Calculated properties

[LDA] Mn2Fe3 [C2/m], (100) surface, 10.4 Å film (remark: doubtful): surface energy per unit area = 3.8 J/m²
[PBE] hexagonal NbAl [P-6m2], (11-20) surface, d_slab = 8.8 Å: surface energy per unit area = 1.8 J/m²
[LDA] tetragonal Ti2CN [P4/mmm], (110) surface, d_slab = 6.4 Å (remark: doubtful: it includes the strain energy of another functional's geometry): surface energy per unit area = 1.9 J/m²
[PET-MAD-S 1.6 (machine-learned potential)] orthorhombic PdSn, (010) surface, d_slab = 6.0 Å: surface energy per unit area = 1.1 J/m²
[PBEsol] orthorhombic ordered AlP0.4As0.4Sb0.2 [Imm2], (010) surface, d_slab = 8.1 Å: surface energy per unit area = 0.8 J/m²
[PBEsol] GaAlNAs [R3m], (11-20) surface, 5.3 Å film (remark: doubtful: it includes the strain energy of another functional's geometry): surface energy per unit area = 0.6 J/m²
[PET-OMAD-S (machine-learned potential)] monoclinic Al6As3SbP2 [Cm], (010) surface, d_slab = 12.1 Å: surface energy per unit area = 0.9 J/m²
[r²SCAN] tetragonal CaPd2Ge2 [I4/mmm], (100) surface, d_slab = 8.7 Å (remark: doubtful: it includes the strain energy of another functional's geometry): surface energy per unit area = 1.1 J/m²
[r²SCAN] orthorhombic CaSb2 [Cmcm], (100) surface, d_slab = 9.1 Å (remark: doubtful: it includes the strain energy of another functional's geometry): surface energy per unit area = 0.7 J/m²
[LDA] orthorhombic Co2Ni3 [Immm], (001) surface, d_slab = 6.1 Å (remark: doubtful: it includes the strain energy of another functional's geometry): surface energy per unit area = 3.6 J/m²
[rev-vdW-DF2] WC-type WN, (11-20) surface, d_slab = 5.7 Å (remark: doubtful: it includes the strain energy of another functional's geometry): surface energy per unit area = 2.1 J/m²
[LDA] B32 LiZn, (111) surface, d_slab = 7.1 Å (remark: doubtful: it includes the strain energy of another functional's geometry): surface energy per unit area = 0.9 J/m²
[EAM (force field)] monoclinic Ni2AuAg [C2/m], (010) surface, d_slab = 5.5 Å: surface energy per unit area = 1.3 J/m²
[WC] cubic Zr3Al [Pm-3m], (111) surface, d_slab = 5.1 Å (remark: doubtful: it includes the strain energy of another functional's geometry): surface energy per unit area = 1.8 J/m²
[revPBE+D3(BJ)] cubic Na3SbSe4 [I-43m], (001) surface, d_slab = 18.5 Å (remark: doubtful: it includes the strain energy of another functional's geometry): surface energy per unit area = 0.6 J/m²
[PBEsol] pyrite-type PtP2, (001) surface, d_slab = 8.5 Å: surface energy per unit area = 1.7 J/m²
[PBE] tetragonal TiCuAl2 [P4/mmm], (110) surface, d_slab = 4.0 Å (remark: doubtful: it includes the strain energy of another functional's geometry): surface energy per unit area = 1.4 J/m²
[r²SCAN] PtCu4 [R-3m], (10-11) surface, 6.8 Å film (remark: doubtful: it includes the strain energy of another functional's geometry): surface energy per unit area = 1.8 J/m²
[CHGNet 0.3.0 (machine-learned potential)] monoclinic MgV2O6 [C2/m], (110) surface, d_slab = 9.8 Å: surface energy per unit area = 0.4 J/m²
[MACE-MPA-0 (machine-learned potential)] tetragonal K4OI2 [I4/mmm], (100) surface, d_slab = 10.7 Å: surface energy per unit area = 0.2 J/m²
[PET-OMat-S (machine-learned potential)] orthorhombic LaGaSb2 [C2221], (110) surface, d_slab = 8.5 Å: surface energy per unit area = 0.7 J/m²
[PET-OMAD-S (machine-learned potential)] monoclinic BaSnS2 [P21/c], (010) surface, d_slab = 17.8 Å: surface energy per unit area = 0.2 J/m²
[r²SCAN] ferruccite (NaBF4), (001) surface, d_slab = 6.9 Å: surface energy per unit area = 0.2 J/m²
[PBEsol] orthorhombic Si2CGe [Pmn21], (100) surface, d_slab = 6.7 Å (remark: doubtful: it includes the strain energy of another functional's geometry): surface energy per unit area = 0.9 J/m²